First-principles data

At the r2SCAN level, monoclinic Al1 Sn3 Ta4 V4 [P2/m, monoclinic] shows an average distance d$_{avg}$ from Sn to the 12 nearest atoms of 2.857 Å and an average distance d$_{avg}$ from Al to the 12 nearest atoms of 2.804 Å.

According to r2SCAN, orthorhombic Ag8 In1 Sn3 [Imm2, orthorhombic] has an average distance d$_{avg}$ from Sn to the 12 nearest atoms of 3.048 Å.